Computed values

Crystal & Symmetry & Case & Functional & Remark & Result & measured \\
\hline
jacutingaite (Pt2HgSe3) & - & Sb_Hg, 16.7% Sb & PBE & - & unit-cell parameter a 7.544 Å; cell length c 5.467 Å; ⟨d⟩ from the doped site to its 6 NNs 3.021 Å; ΔV_atom/V_atom 0.727 % & - \\
Cd6S5Te & P1, triclinic & - & PBEsol & - & effective mass of electrons 0.09 m_e & - \\
NbCoCu & Imma, orthorhombic & - & PBEsol & - & E_f 0.0 eV atom⁻¹ & - \\
CoNiGeSi(110) & Pmm2, orthorhombic & 6.7 Å film & PBEsol & - & electronic DOS in a window of about ±0.2 eV centered on the Fermi energy 0.686 states/eV per atom & - \\
Cd2SSe(11-20) & R3m, rhombohedral & 4.2 Å film & PBEsol & - & average nearest-neighbor distance 2.484 Å; film thickness (nucleus to nucleus) 2.717 Å; minimum interatomic distance 2.450 Å & - \\
face-centered cubic cobalt & - & - & PBE & - & total magnetic moment per atom 1.7 μB per atom & saturation moment per atom = 1.7 μB (fcc, bulk phase value) \\
quartz (silica) & P3221, trigonal & (0001) surface plane, 9.1 Å film & PBEsol & - & electron affinity (EA) 4.7 eV & SiO2 (amorphous): electron affinity = 0.9 eV (300 K, approximate) \\
Ca4Li5Al3 & P2/m, monoclinic & - & LDA & - & electronic DOS in a window of about ±0.4 eV centered on the Fermi energy 0.607 states/eV per atom & - \\
BaIr2P2(101) & I4/mmm, tetragonal & 3.8 Å film & PBE & - & work function φ 4.5 eV & - \\
MgZnO2 & Pmn21 & (100) surface, 9.9 Å film & PBE0@PBE & - & IP 7.6 eV & - \\
CdZnSeTe & P3m1, trigonal & - & PBEsol & doubtful: it includes the strain energy of another functional's geometry & E_f -0.4 eV atom⁻¹ & - \\
SrPbTe2(11-20) & R-3m, rhombohedral & 7.1 Å film & HSE06@PBE & - & theoretical lowest direct bandgap 1.083 eV & - \\
Si3CGe2 & I-4m2, tetragonal & Al_Si (next to 4 Ge), 16.7% Al & PBEsol & doubtful & electronic DOS in a window of about ±0.4 eV centered on the Fermi energy 0.218 states/eV per atom & - \\
Ti4GaAlC2 & P-6m2, hexagonal & neutral Ti_Ga, 32-atom cell & PBE & - & electronic DOS in a window of about ±0.4 eV centered on the Fermi energy 0.540 states/eV per atom & - \\
CuC2N2S2 & - & sheet & r2SCAN & - & work function φ 5.8 eV & - \\
CaMgH4(100) & P21/m, monoclinic & 11.5 Å film & PBE & - & film thickness (nucleus to nucleus) 12.71 Å; minimum interatomic distance 1.788 Å & - \\